Simulation summary

r2SCAN meta-GGA run on amorphous InGaZnO4 (a-InGaZnO4), Ga atom (bonded to 5 O; 2.46 Å from the defect) at interstitial H (charge -1; as a hydroxyl; nearest metals Zn at 2.4 Å, Ga at 2.5 Å, Ga at 2.7 Å, Zn at 2.9 Å and Zn at 2.9 Å) (remark: such values missed their lab check; a learned potential made the glass; it may ionize in a larger cell; metals trap two of the electrons, and in HSE06 such forms are almost never as stable as charge +1) finished: quadrupole coupling C_Q of ⁷¹Ga = -15.4 MHz, field-gradient asymmetry η = 0.76